ωB97M-V//ωB97X-D3(BJ) gives the gas-phase abstraction Ru(CH2CHCH2)2(cod) + OH → Ru(cyclo[CH2CH2CHCHCH2CHCHCH])(CH2CHCH2)2 + H2O (cod: 1,5-cyclooctadiene) an Eckart κ(T) for the highest transition state at T = 100 °C of 1, an Eckart κ(T) for the highest transition state at T = 200 °C of 1, an Eckart κ(T) for the highest transition state at T = 300 °C of 1 and an Eckart κ(T) for the highest transition state at T = 400 °C of 1.
ωB97M-V//ωB97X-D3(BJ) predicts that the gas-phase ligand exchange Ir(CH2CHCHCH2)Cp + Al(CH3)3 → Ir(CH2CHCHCH2)(CH3) + Al(CH3)2Cp has an Eckart κ(T) for the highest transition state at T = 100 °C of 1, an Eckart κ(T) for the highest transition state at T = 200 °C of 1, an Eckart κ(T) for the highest transition state at T = 300 °C of 1 and an Eckart κ(T) for the highest transition state at T = 400 °C of 1.
ωB97M-V//ωB97X-D3(BJ) gives the protonolysis reaction B(CH3)2(NH2)(g) + NH3(g) → B(CH3)(NH2)2(g) + CH4(g) an Eckart κ(T) for the highest transition state at T = 100 °C of 9, an Eckart κ(T) for the highest transition state at T = 200 °C of 3.1, an Eckart κ(T) for the highest transition state at T = 300 °C of 2 and an Eckart κ(T) for the highest transition state at T = 400 °C of 1.6.
ωB97M-V//ωB97X-D3(BJ) gives vapor-phase SiHCl insertion into a bond of SiH2Cl2 producing SiH2ClSiHCl2 an Eckart κ(T) for the highest transition state at T = 100 °C of 1, an Eckart κ(T) for the highest transition state at T = 200 °C of 1, an Eckart κ(T) for the highest transition state at T = 300 °C of 1 and an Eckart κ(T) for the highest transition state at T = 400 °C of 1.